Q: What does r2SCAN give for a dangling bond of N3≡Ga• type near the GaN(1-100)/SiO2 interface (0.7 Å into the GaN from interface 2, total charge 0, reaction: Ga• + H2O → Ga-OH + H) (remark: one path at one site in one model; a doubtful saddle; no saddle lies above both ends; only H's modes are counted; not checked against measurements)?
A: The zero-point energy of the transition state minus that of the reactant state, with hydrogen is -0.165 eV, the change in forward barrier height due to zero-point energy, deuterated is -0.117 eV, the zero-point vibrational energy correction to the reverse activation barrier, ordinary hydrogen (¹H) is 0.000 eV, the ZPVE correction to the reverse reaction barrier with D is 0.000 eV, the zero-point vibrational energy (ZPVE) correction to the energy of reaction, with H is -0.165 eV and the reaction-energy shift from zero-point motion for ²H is -0.117 eV.

Q: What does r2SCAN give for polar Pca2₁ ZrO2 with cation-site fractions of 6.25% Ba and 12.5% Nb (stress-free, one quasi-random Zr26Nb4Ba2O64 cell, uniform polarization reversal with oxygen crossing the cation planes, through Pbcm) (remark: not checked against measurements)?
A: The energy barrier for polarization reversal is 83.1 meV per formula unit, the energy difference between the reversed and initial states at fixed dopant positions is 0.8 meV per formula unit and the P_s along c (ΔP/2) is 66.2 μC/cm2.